First-principles data

Task: estimate the GGA-PBEsol result for the band of the Si-O stretch of O bonded to Hf and Si (mixed with the Hf-O stretch of O bonded to Hf and Si; one mode per cell) at the reacting site after the step Hf-O-H* + TiCl4 → Hf-O-TiCl3* + HCl (earlier: HfCl4 binds at O-H and loses Cl as HCl, then H2O replaces the grafted group's Cl with OH, releasing HCl (three times)) on hydroxylated (101) face of α-cristobalite SiO₂ with 4.9 OH nm⁻² present as single silanols (1.6 nm² surface cell) (remark: the product may have lower forms).
Answer: mean bond length ⟨r⟩ of the stretching bonds 1.628 Å